crystal  case  method  remark  mean QTAIM (Bader) atomic charge in the starting surface, surface O subsequently bonded to 1 added H [e]  mean net atomic charge (Bader) after modification, surface O with 1 added H neighbors [e]  initial mean bond distance to back-bonded La neighbours, intact bonds, for surface O that takes up 1 added H [Å]  average backbond length to La after the modification for surface O bound to 1 of the added H (intact backbonds only) [Å]
HCl/hexagonal La2O3(0001) at 5.8 HCl nm⁻², from the clean surface  1.20 nm² cell  r2SCAN+rVV10  a rebuilt layer, which a real surface needn't reach  -1.41  -1.35  2.618  2.712